According to ωB97M-V//ωB97X-D3(BJ), the gas-phase dissociative ionization e⁻ + Nb(NtBu)Br2 → NbBr2 + NtBu⁺ (rearranged) + 2 e⁻ (remark: not checked against measurements) has a thermochemical threshold energy at 0 K of 11.30 eV.
At the r2SCAN-D4//ωB97X-D3(BJ) level, the gas-phase dissociative ionization e⁻ + AsCl2(NEtMe) → AsCl2 + NEtMe⁺ (rearranged) + 2 e⁻ (remark: not checked against measurements) shows a thermochemical threshold energy at 0 K of 7.68 eV.
At the ωB97M-V//ωB97X-D3(BJ) level, the gas-phase dissociative electron attachment e⁻ + As(iPr)Cl2 → As(iPr)Cl⁻ + Cl (remark: not checked against measurements) shows a thermochemical threshold energy at 0 K of 2.00 eV.
At the B2GP-PLYP-D3(BJ)//ωB97X-D3(BJ) level, the gas-phase dissociative electron attachment e⁻ + Zn(CH2Ph)Cl → ZnCl⁻ + CH2Ph (remark: not checked against measurements; spin-contaminated) shows a thermochemical threshold energy at 0 K of 0.65 eV.